Computed values

BaSrCa2P2O [I4mm] was studied in DFT (PBEsol) (remark: without LO-TO splitting), where its highest-frequency Γ mode without LO–TO splitting equals 384 cm⁻¹.